Computed values

## Hf2LaNaO6 in I-42m, #121, (110) in-plane biaxial strain of -1%
DFT-PBE results
remark: doubtful
electron band mass: 1.26 m0

## AlAs3GaIn in Cm, #8
DFT-PBEsol results
electron band mass: 0.04 m0

## CrNaS4Te in P2/m, #10
DFT-PBE results
remark: doubtful
electron band mass: 0.39 m0

## O6TiZn2Zr in R3, #146
DFT (LDA) results
remark: doubtful
electron band mass: 3.18 m0

## Li8O6Zr in R-3, #148, at 9 GPa
WC results
remark: doubtful
electron band mass: 1.77 m0

## AgCl2K in P-3m1, #164, using the RbAgCl2 cell parameters
DFT-r2SCAN results
electron band mass: 0.40 m0

## ordered AlP0.5As0.5 in P3m1, #156
DFT-r2SCAN results
electron band mass: 0.36 m0

## α-SeSn in Pnma, #62, uniaxial [010] strain of +2.25%
rev-vdW-DF2 results
remark: doubtful
electron band mass: 0.15 m0

## BaS2 in C2/c, +4.5% shear strain between [100] and [010]
DFT-r2SCAN results
remark: doubtful
electron band mass: 0.46 m0

## Cr2O3 in R-3c, #167
DFT-PBE results
remark: doubtful
electron band mass: 3.50 m0

## OPb in Pmn21, #31
rev-vdW-DF2 results
remark: doubtful
electron band mass: 0.28 m0

## Al2GaN4Sc in P3m1, #156
PW91 results
electron band mass: 0.95 m0